DFT results

We ran DFT (r2SCAN) on CaLaLiS3 [C2/m, no. 12] (on the lattice of CaYLiS3) and found that its low-frequency dielectric constant is 19.5.